First-principles data

crystal; case; method; transition-state interatomic distance of the As–Si bond made in the reaction [Å]; transition-state interatomic distance of the H–Si bond made in the reaction [Å]; d(As–H) at the TS (bond cleaved) [Å]; lower bound on the TS imaginary frequency [cm-1]
otherwise H-covered Si(111); reaction AsH2C(CH3)3(g) → AsHC(CH3)3* + H* (dissociative adsorption) at two neighbouring top atoms (bare Si and bare Si), 1.15 nm² cell; r2SCAN+rVV10; 2.38; 2.21; 1.63; 226